Simulation summary

the study of a defect (r2SCAN, against HSE06's band edges) run on Ga2SiS (space group I-42d), Mg on Ga's site finished: ΔEf of the defect at midgap under optimal growth conditions for its formation = 1.83 eV